optB88-vdW on rev-vdW-DF2 geometries run on bare monoclinic ZrO2(-111), ordered monolayer of the carboxylic acid C12H24O3 (R-COOH → RCOO* + H*, R = 11-hydroxyundecyl, H* on a surface anion) (remark: not checked against measurements; a small difference, which magnifies errors) finished: reaction energy ΔEr per molecule inserted into the monolayer (from 2.25 to 4.51 molecules/nm², negative if downhill) = -3.2 eV